Calculated properties

Crystal  Symmetry  System  Functional  Result  experiment
TaPtSe₃Te  Cm  2D sheet, 1 layer  MS0  N(E) within ~0.2 eV of EF 0.581 states/eV per atom  -
Hf₄SSe₆Te  P3m1  neutral selenium vacancy (V_Se) (site 1 of 6), 36-atom cell  MS-PBEl  N(E) within ~0.4 eV of EF 0.301 states/eV per atom  -
IrCo₄Ag₃  P3m1  -  r2SCAN+rVV10  net spin moment 1.01 μB/atom  -
BiGaSnTe  R3m  -  r2SCAN+D3(BJ)  volume 34.0 Å³ per atom  -
Sn₄S₃Se₂Te₃  P3m1  neutral tin vacancy (V_Sn) (site 2 of 4), 36-atom cell  HSE12  N(E) within ~0.4 eV of EF 0.081 states/eV per atom  -
rock-salt indium nitride  Fm3̄m  niobium incorporated on the indium sublattice (Nb_In), 1 in 16  PBEsol+DMFT  largest lasting magnetic moment of any d shell in the paramagnetic regime 0.920 μB; maximum instantaneous local moment of a d shell 1.689 μB  -
bridgmanite (magnesium metasilicate)  -  lead incorporated on the magnesium sublattice (Pb_Mg), 1 in 8  B1WC  calculated maximum bandgap in the neighbourhood of the Fermi energy 5.011 eV; calculated gap between the highest occupied and lowest unoccupied levels 5.011 eV  undoped MgSiO3 (enstatite, Pbca): band gap = 8.8 eV (300 K, normal-incidence specular reflectance)
iron disilicide  P4/mmm  molybdenum incorporated on the silicon sublattice (Mo_Si), 1 in 16  rMS-RPBEl  N(E) within ~0.4 eV of EF 0.407 states/eV per atom  -